Hf3Ti4C2N5 in No. 160, N-site O (site 2 of 5), 6.67% O by DFT (r2SCAN) => density of states within about 0.4 eV of the Fermi energy 0.316 states/eV per atom
YSc4 in No. 139 by hybrid DFT (HSE06) => density of states within about 0.4 eV of the Fermi energy 1.450 states/eV per atom
Co5Pt3Ni6 in No. 156 by optB86b-vdW (remark: doubtful) => density of states within about 0.4 eV of the Fermi energy 1.445 states/eV per atom, spin polarization ratio near the Fermi energy -39.54 %, maximum spin magnetic moment on a single atom 1.800 μ_B
Ti2Ni3Cu3 in No. 155, neutral Ni on the Cu site, 32-atom cell by hybrid DFT (HSE06) => density of states within about 0.4 eV of the Fermi energy 0.354 states/eV per atom
ScAu2Zn in No. 225, Sc-site Ta, 1 in 8 by DFT (r2SCAN) => density of states within about 0.4 eV of the Fermi energy 0.443 states/eV per atom
W3VS4Se4 in Cm, neutral W vacancy (site 1 of 3), 24-atom cell by MVS => density of states within about 0.4 eV of the Fermi energy 0.383 states/eV per atom
Mo2Sb3 in No. 12, Sb-site Sn (site 3 of 3), 1 in 18 by HSEsol (remark: doubtful: the average over energy may be far from the value at the Fermi level itself, and can even change the other way) => density of states within about 0.4 eV of the Fermi energy 0.323 states/eV per atom
Sc5GaTe4 in I4/m by DFT (PBEsol) => density of states within about 0.4 eV of the Fermi energy 0.500 states/eV per atom
La2Rh3AuGa4 in No. 115 by optB88-vdW => density of states within about 0.4 eV of the Fermi energy 0.747 states/eV per atom
Hf3Ta2S3Se7 in No. 156, neutral vacancy on the Se sublattice (site 7 of 7), 45-atom cell by r2SCAN+D3(BJ) => density of states within about 0.4 eV of the Fermi energy 0.422 states/eV per atom
D011 NiAl3, Al-site Fe (3-fold site), 1 in 24 by DFT (r2SCAN) => density of states within about 0.4 eV of the Fermi energy 0.316 states/eV per atom, spin polarization ratio near the Fermi energy -6.88 %, total spin magnetic moment of the cell 2.649 μ_B, maximum spin magnetic moment on a single atom 2.701 μ_B
C15 TiCo2, Co-site Mo, 1 in 16 by r2SCAN+rVV10 => density of states within about 0.4 eV of the Fermi energy 1.271 states/eV per atom
PdAgF4 in No. 15, F-site Se (2-fold site), 1 in 16 by hybrid DFT (HSE06) => density of states within about 0.4 eV of the Fermi energy 0.136 states/eV per atom
Fe2Co5Ni5 in No. 12 by DFT (r2SCAN) => density of states within about 0.4 eV of the Fermi energy 0.775 states/eV per atom, spin polarization ratio near the Fermi energy -65.18 %, maximum spin magnetic moment on a single atom 3.041 μ_B
rock-salt ScSe, Sc-site Zn, 1 in 16 by rMS-RPBEl => density of states within about 0.4 eV of the Fermi energy 0.557 states/eV per atom
Mg2Au9Ag in No. 123, Mg-site Pb, 1 in 4 by HSEsol => density of states within about 0.4 eV of the Fermi energy 0.259 states/eV per atom